Computed values

r2SCAN ΔSCF on r2SCAN+rVV10 geometries predicts that a surface W atom (bonded to 10 W, and to 2 O of the adsorbate; 0.1 Å above the adsorbate-free surface's top heavy atom) beside reacted RuO4 (split into Ru (on W) and 4 × O (on W)) on clean W(110) surface (adsorption density 0.88 nm⁻²) (remark: its lab check passed, but had no case like this; other products may be lower) has a W 4f7/2 binding energy (referenced to the Fermi level, calibrated to one measured line) of 31.62 eV, a binding energy offset of the tungsten 4f7/2 photoemission peak from the substrate's own peak of 0.23 eV, a ΔBE_initial(W 4f7/2) vs. substrate peak of 0.37 eV and a final-state contribution to the W 4f7/2 core-level shift relative to the substrate peak of -0.14 eV.